Simulation summary

At the r2SCAN+rVV10 level, Ti<sub>3</sub>SnH (space group Pm-3m, No. 221) shows a density of 6.10 g/cm³, an energy above competing phases of -20 meV/atom, a cohesive energy of 4.58 eV/atom and a states at Fermi level of 0.93 per eV per atom.

According to HSE (25% exact exchange in Si, 33% in Ge), germanium containing 10^20.45 gallium atoms per cm³ and grown at 600 °C has an acceptor level of 0.00983 eV.